Compound & System & Method & qB(reacting Ru, TS) from Bader charge analysis [e] & qB(reacting Si, TS) from Bader charge analysis [e] & qB(reacting C, TS) from Bader charge analysis [e] & qB(reacting N, TS) from Bader charge analysis [e] \\
\hline
clean (0001) facet of Ru & reaction C7H15F3NSi* → CH2* + C6H13F3NSi* at a full inhibitor layer of (dimethylamino)dimethyl(3,3,3-trifluoropropyl)silane (bound by SiMe2(C2H4CF3)(NMe2) → SiC7H15NF3* + ½ H2; 1.9 per nm²), 1.57 nm² surface unit cell & r2SCAN+rVV10 & 0.11 & 2.71 & -0.99 & -1.40 \\